DFT results

Ga3PdSc4 (#25) by r²SCAN+SOC => electronic density of states near the Fermi level (within about 0.4 eV) 0.694 states/eV per atom
Ni7Fe5Mn2 (#123), cobalt substituting for nickel (site 1 of 4), 14.3% Co by SOGGA11 => electronic density of states near the Fermi level (within about 0.4 eV) 1.204 states/eV per atom, spin polarization near EF 0.42 %, net magnetic moment of the simulation cell (spin only) 16.41 Bohr magnetons, largest local spin magnetic moment μ_spin 2.390 Bohr magnetons
ThSi2-type yttrium disilicide (#141), arsenic substituting for silicon, 1 in 20 by r2SCAN => electronic density of states near the Fermi level (within about 0.4 eV) 0.410 states/eV per atom
BaSbAs (P3m1), Si substituting for As, 1 in 9 by MVS => electronic density of states near the Fermi level (within about 0.4 eV) 0.319 states/eV per atom
Pb8Ru (#189) by HSE06 => electronic density of states near the Fermi level (within about 0.4 eV) 0.425 states/eV per atom
In5PdSc (#123), tantalum substituting for scandium, 1 in 4 by HSE06 => electronic density of states near the Fermi level (within about 0.4 eV) 0.355 states/eV per atom
In5AgCa2 (#139), neutral indium vacancy defect (next to 4 Ca and 8 In), 32-atom cell by r2SCAN => electronic density of states near the Fermi level (within about 0.4 eV) 0.468 states/eV per atom
Ni4PdV (#216), neutral nitrogen interstitial defect, 24-atom cell by HISS => electronic density of states near the Fermi level (within about 0.4 eV) 0.528 states/eV per atom
Pd14CrTe (#123), neutral palladium vacancy defect (site 5 of 5), 32-atom cell by PBEsol => electronic density of states near the Fermi level (within about 0.4 eV) 1.208 states/eV per atom, spin polarization near EF 18.77 %, net magnetic moment of the simulation cell (spin only) 5.23 Bohr magnetons, largest local spin magnetic moment μ_spin 3.022 Bohr magnetons
Al2ZnNi2 (#164) by SCAN => electronic density of states near the Fermi level (within about 0.4 eV) 0.413 states/eV per atom
CuAgHf2 (#99) by HSE06 => electronic density of states near the Fermi level (within about 0.4 eV) 0.416 states/eV per atom
TiMoS2Se2 (Pm) by r2SCAN => electronic density of states near the Fermi level (within about 0.4 eV) 0.235 states/eV per atom
Zr4YN4 (#87), carbon substituting for nitrogen, 1 in 16 by HSEsol => electronic density of states near the Fermi level (within about 0.4 eV) 0.275 states/eV per atom
MoTaC2 (#164), neutral molybdenum vacancy defect, 36-atom cell by r²SCAN+SOC => electronic density of states near the Fermi level (within about 0.4 eV) 0.557 states/eV per atom
Al3Ru4W (#139), neutral tungsten vacancy defect, 32-atom cell by HSE12 => electronic density of states near the Fermi level (within about 0.4 eV) 0.404 states/eV per atom
AlAgAuY (#216), neutral gold on the aluminum site, 32-atom cell by r2SCAN => electronic density of states near the Fermi level (within about 0.4 eV) 0.392 states/eV per atom